## (001)-oriented spinel cobalt manganite surface
r2SCAN results
work function: 4.5 eV

## SrMgIn2 intermetallic (No. 63), (130) slab
r2SCAN+rVV10 results
work function: 3.3 eV

## Nb8Re intermetallic (No. 139), (110) slab
r2SCAN results
work function: 4.6 eV

## Y3Cu2Al7 intermetallic (No. 166), (11-20) slab
r2SCAN results
work function: 4.1 eV